Computed values

formula  case  method  remark  result
Si0.5Ge0.5(100)-(2×1), with one Cl on each dimer atom  etch step (*Ge)GeCl3 + Cl(g) → *Ge• + GeCl4(g) (Cl• breaking the last Ge-Ge back bond; once the site has reacted with 2 Cl2), initial bond lengths of one Ge at the site: Ge–Cl 2.17, 2.17 and 2.18 Å, Ge–Ge 2.57 Å, 1.22 nm² surface cell  HSE06-D3(BJ)//r²SCAN+rVV10 with a ωB97M-V cluster correction  r2SCAN+rVV10 missed its lab check on barriers; a lower path may exist; includes the strain of a crowded layer; one random arrangement of the alloy; semilocal DFT tends to lower or remove radicals' barriers; without the halogen atom's spin-orbit coupling  energy of the transition state relative to the isolated reactants 0.35 eV
W (110), bare  reaction HfCp(NMe2)3 → C11H22HfN3* + H* (by C-H scission; HfCp(NMe2)3 = (cyclopentadienyl)tris(dimethylamido)hafnium) at a full inhibitor layer of ethanethiol (bound by EtSH → C2H5S* + ½ H2; 6.1 per nm²), less one molecule per cell,, 1.48 nm² supercell  optB88-vdW//r²SCAN+rVV10  not checked against measurements  apparent barrier (transition state vs. separated reactants) 0.25 eV; surface reaction barrier starting from the adsorbed state 0.83 eV; change in transition-state energy on inhibition, inhibited minus uninhibited, most favourable site on each surface 2.77 eV
NH2/NH-terminated amorphous Si3N4 (4.3 NH2/nm², 4.3 NH/nm²)  reaction [C2H3O2]* + TiCl4 → Cl* + [C2H3O2]TiCl3 at a full inhibitor layer of acetic acid (bound by AcOH + NH2* → C2H3O2* + NH3; 4.3 per nm²), less one molecule per cell,, 1.16 nm² supercell  rev-vdW-DF2//r²SCAN+rVV10  not checked against measurements; its edge-sharing tetrahedra may be unusually reactive; one patch of a glass that a learned potential made; the slab has a lower form  apparent barrier (transition state vs. separated reactants) 0.89 eV; surface reaction barrier starting from the adsorbed state 2.03 eV; reaction energy from the separated reactants to the adsorbed products -0.35 eV; E(separated products) − E(separated reactants) 0.20 eV
amorphous TiO2 with 4.1 OH per nm²  reaction O-H* + HfCl4 → O-HfCl3* + HCl at a full inhibitor layer of 3-hexyne (bound by hexyne + H* → C6H11*; 2.7 per nm²), 1.46 nm² cell  r²SCAN+rVV10  not checked against measurements; a higher saddle may lie on the way; an unconfirmed saddle; one patch of a glass that a learned potential made  apparent barrier (transition state vs. separated reactants) -0.97 eV; surface reaction barrier starting from the adsorbed state 0.95 eV; change in transition-state energy on inhibition, inhibited minus uninhibited, most favourable site on each surface 0.50 eV
amorphous SiO2 film surface with an areal OH density of 4.1/nm²  reaction [C2H3O2]* + HfCpCl3 → Cl* + [C2H3O2]Hf(C5H5)Cl2 (HfCpCl3 = trichloro(cyclopentadienyl)hafnium) at a full inhibitor layer of acetic acid (bound by AcOH + OH* → C2H3O2* + H2O; 3.4 per nm²), 1.45 nm² supercell  HSE06-D3(BJ)//r²SCAN+rVV10  not checked against measurements; an unconfirmed saddle; one patch of a glass that a learned potential made; the slab has a lower form  apparent barrier (transition state vs. separated reactants) 0.21 eV; surface reaction barrier starting from the adsorbed state 1.20 eV
SiO2 glass with six Si atoms per OH group (represented by Si36O75H6)  reaction Si-O + HCl → Si-Cl + H-O of one molecule with one Si-O bond, scissile bond of 1.61 Å chosen to give a low-energy product, attacked Si center 4-fold coordinated by O, departing O 2-fold by Si with a bond angle of 141°  r²SCAN+rVV10  barely checked against measurements; the glass is a bond-switching model; probably about 0.2 eV too low, to judge by coupled cluster on molecules  relative TS energy ΔE_TS (w.r.t. the gas-phase reactant and guest-free glass) 1.07 eV; activation energy E_a from the lowest-energy pre-reaction state at the bond 1.30 eV
OH-covered Cu2O(100) (5.6 bridging OH per nm²), a model for native Cu oxide  reaction MoOCl4 → MoOCl3* + Cl*, 1.43 nm² supercell  optB88-vdW//r²SCAN+rVV10  r2SCAN+rVV10 missed its lab check on barriers; a spin crossing wasn't calculated  apparent barrier (transition state vs. separated reactants) -1.77 eV
Ru (0001), bare  reaction Ru(EtCp)2 → Ru(EtCp)* + EtCp* (Ru(EtCp)2 = bis(ethylcyclopentadienyl)ruthenium), 1.01 nm² supercell  r²SCAN+rVV10  this method missed its lab check on barriers; a higher saddle may lie on the way; a structure isn't fully relaxed  apparent barrier (transition state vs. separated reactants) -0.88 eV
amorphous Al2O3 film surface with an areal OH density of 7.2/nm²  reaction [C2H5O]* + Mo(NtBu)2(NMe2)2 → NMe2* + [C2H5O]Mo(NtBu)2(NMe2) (Mo(NtBu)2(NMe2)2 = bis(tert-butylimido)bis(dimethylamido)molybdenum) at a full inhibitor layer of ethanol (bound by EtOH + OH* → C2H5O* + H2O; 5.4 per nm²), less one molecule per cell,, 1.11 nm² supercell  ωB97M-V//r²SCAN+rVV10  not checked against measurements; from a constrained structure, not a true saddle; one patch of a glass that a learned potential made; the constraint may raise the top; the slab has a lower form  apparent barrier (transition state vs. separated reactants) 0.60 eV
Si44O66 model of amorphous SiOₓ with x = 1.5  reaction Si-Si + HF → Si-F + H-Si of one molecule with one Si-Si bond, mean from a sample of 3 typical bonds  r²SCAN on r²SCAN+rVV10 geometries  barely checked against measurements; the glass is a bond-switching model; probably about 0.2 eV too low, to judge by coupled cluster on molecules; at some sites a higher saddle may lie on the way  relative TS energy ΔE_TS (w.r.t. the gas-phase reactant and guest-free glass) 1.35 eV; activation energy E_a from the lowest-energy pre-reaction state at the bond 1.28 eV
amorphous HfO2 film surface with an areal OH density of 6.7/nm²  reaction O-H* + HfCl4 → O-HfCl3* + HCl at a full inhibitor layer of butanethiol (bound by BuSH + OH* → C4H9S* + H2O; 3.3 per nm²), less one molecule per cell,, 1.19 nm² supercell  HSE06-D3(BJ)//r²SCAN+rVV10  not checked against measurements; an unconfirmed saddle; one patch of a glass that a learned potential made  apparent barrier (transition state vs. separated reactants) -1.01 eV; surface reaction barrier starting from the adsorbed state 0.92 eV; change in transition-state energy on inhibition, inhibited minus uninhibited, most favourable site on each surface 0.76 eV
a-SiCN:H with 39 at.% H (modeled as Si36N22C28H54)  reaction Si-C + H2S → Si-SH + H-C of one molecule with one Si-C bond, lowest value found among bonds of this type  rev-vdW-DF2 on r²SCAN+rVV10 geometries  barely checked against measurements; the glass is a bond-switching model; probably about 0.2 eV too low, to judge by coupled cluster on molecules; a higher saddle may lie on the way  relative TS energy ΔE_TS (w.r.t. the gas-phase reactant and guest-free glass) 0.61 eV
Cu (111), bare  reaction AlMe2(OiPr) → AlMe(OiPr)* + Me* (AlMe2(OiPr) = isopropoxodimethylaluminium) at a full inhibitor layer of acetic acid (bound by AcOH → C2H3O2* + ½ H2; 6.7 per nm²), 1.48 nm² supercell  r²SCAN+rVV10  not checked against measurements; a higher saddle may lie on the way; an unconfirmed saddle; the inhibitors move aside, over an unknown barrier  apparent barrier (transition state vs. separated reactants) 0.17 eV; surface reaction barrier starting from the adsorbed state 0.95 eV; change in transition-state energy on inhibition, inhibited minus uninhibited, most favourable site on each surface 1.41 eV
amorphous RuO2 film on Ru(0001) bearing 3.8 OH/nm² (model of the native oxide on Ru)  reaction Ru(tmm)(CO)3 → Ru(tmm)(CO)2* + CO (Ru(tmm)(CO)3 = tricarbonyl(trimethylenemethane)ruthenium) at a full inhibitor layer of acetic acid (bound by AcOH + OH* → C2H3O2* + H2O; 3.8 per nm²), 1.57 nm² supercell  optB88-vdW//r²SCAN+rVV10  not checked against measurements; from a constrained structure, not a true saddle; its electronic state is in doubt; one patch of a glass that a learned potential made; the true top may be higher  apparent barrier (transition state vs. separated reactants) 0.75 eV; surface reaction barrier starting from the adsorbed state 1.77 eV; change in transition-state energy on inhibition, inhibited minus uninhibited, most favourable site on each surface 0.46 eV
hydroxylated monoclinic ZrO2(-111) with 4.5 bridging OH nm⁻²  reaction butanal → C4H7O* + H* (as an enolate), 1.33 nm² supercell  optB88-vdW//r²SCAN+rVV10  r2SCAN+rVV10 missed its lab check on barriers  apparent barrier (transition state vs. separated reactants) -0.66 eV
Mo (110), bare  reaction Ru(EtCp)(dmpd) → Ru(dmpd)* + EtCp* (Ru(EtCp)(dmpd) = (2,4-dimethylpentadienyl)(ethylcyclopentadienyl)ruthenium), 1.12 nm² supercell  RPBE//r²SCAN+rVV10  r2SCAN+rVV10 missed its lab check on barriers; a higher saddle may lie on the way  apparent barrier (transition state vs. separated reactants) 0.86 eV; greatest barrier out of a local minimum on the reaction path 1.69 eV